rev-vdW-DF2 gives the band of the antisymmetric C-H stretch of CH3 bonded to three Ru (2 modes per cell) at the reacting site after the step GaMe3 → GaMe2* + Me* on clean Ru(0001) (1.0 nm² cell) (remark: the product may have lower forms) an average length of the stretching bonds of 1.125 Å.